CaZrSb2 in R-3m by DFT-PBE => calculated density 5.501 g/cm3, avg. NN distance rNN 3.003 Å, unit cell dimension a 4.209 Å, cell length c 22.13 Å, mean distance d_avg of the 6 nearest atoms from the Sb site 3.053 Å
HfZr2TaSi4 in Pmm2 by DFT-PBEsol => calculated density 7.994 g/cm3, avg. NN distance rNN 2.666 Å, unit cell dimension a 3.785 Å, cell parameter along the b axis 7.521 Å, cell length c 4.774 Å, mean distance d_avg of the 12 nearest atoms from the Ta site 2.910 Å